Task: estimate the hybrid DFT (HSE06) result for a neutral Sr vacancy in SrY3Zn4 in P4/mmm (32-atom cell, from the pure elements) (remark: doubtful: it includes the strain energy of another functional's geometry).
Answer: E_form 1.7 eV

Q: What does DFT (r2SCAN) give for a neutral In vacancy (site 6 of 7) in In7As3Sb4 in Cm (42-atom cell, from the pure elements)?
A: The E_form is 2.5 eV.

Task: estimate the DFT (PBEsol) result for a neutral vanadium vacancy in ScV2B6 in P6/mmm (27-atom cell, from the pure elements).
Answer: E_form 4.2 eV

Q: What does vdW-DF3-opt2 give for a neutral Au vacancy (6-fold site) in SrPdAu4 in P-6m2 (36-atom cell, from the pure elements) (remark: doubtful: it includes the strain energy of another functional's geometry)?
A: The E_form is 0.8 eV.

Task: estimate the MS0 result for a neutral Fe vacancy (site 3 of 3) in Fe5Rh in P-3m1 (36-atom cell, Fe-rich) (remark: doubtful: it includes the strain energy of another functional's geometry).
Answer: E_form 1.9 eV

Task: estimate the hybrid DFT (HSE06) result for a neutral Ba vacancy in Ba4CaF10 in I4/m (30-atom cell, from the pure elements).
Answer: E_form 13.7 eV

Q: What does PET-OMat-S (machine-learned potential) give for a neutral In vacancy in Ni3InSn2 in P6/mmm (36-atom cell, from the pure elements)?
A: The E_form is 1.8 eV.

Task: estimate the r²SCAN+rVV10 result for a neutral Ti vacancy (site 2 of 3) in Ti5Pt3Ni2Ge5 in C2 (30-atom cell, from the pure elements) (remark: doubtful: it includes the strain energy of another functional's geometry).
Answer: E_form 4.4 eV

Task: estimate the GAM result for neutral antisite Ga on the Sb sublattice in GaBAsSb in Pmm2 (32-atom cell, from the pure elements) (remark: doubtful: it includes the strain energy of another functional's geometry).
Answer: E_form -0.4 eV

Q: What does rVV10 give for a neutral Sn vacancy (next to 6 Se) in Ti2Sn2SSe7 in P1 (36-atom cell, from the pure elements)?
A: The E_form is 2.0 eV.

Task: estimate the DFT (r2SCAN) result for a neutral Se vacancy (site 1 of 2) in a sheet of NbSe2I2 (30-atom cell, from the pure elements).
Answer: E_form 0.5 eV

Q: What does DFT (r2SCAN) give for a neutral Te vacancy (site 1 of 3) in Mo2V2S5Te3 in P3m1 (36-atom cell, from the pure elements) (remark: doubtful: it includes the strain energy of another functional's geometry)?
A: The E_form is 1.5 eV.